Computed values

Q: What does transition-state theory on ωB97M-V//r2SCAN+rVV10 give for the reaction O-H* + HfCp(OMe)3 → O-Hf(OMe)3* + CpH (HfCp(OMe)3 = (cyclopentadienyl)trimethoxohafnium) at a full inhibitor layer of butanethiol (bound by BuSH + OH* → C4H9S* + H2O; 3.3 per nm²), less one molecule per cell, on amorphous HfO2 with 6.7 OH/nm² (surface cell area 1.19 nm², p = 10 Pa) (remark: not checked against measurements; one patch of a glass that a learned potential made; with estimated vibrations)?
A: The decadic logarithm of the rate coefficient in s⁻¹ for reaction out of the adsorbed state at 250 °C is -4.7.

Q: What does transition-state theory on optB88-vdW//r2SCAN+rVV10 give for the reaction F* + MoOCl4 → MoOFCl4* (bound by one of its O in the place of that F) on amorphous SiO2 with 4.1 × 10¹⁴ F atoms/cm² (surface cell area 1.45 nm², p = 10 Pa) (remark: r2SCAN+rVV10 missed its lab check on sticking probabilities; one patch of a glass that a learned potential made; the slab has a lower form; with estimated vibrations)?
A: The decadic logarithm of the rate coefficient in s⁻¹ for reaction out of the adsorbed state at 250 °C is -2.0.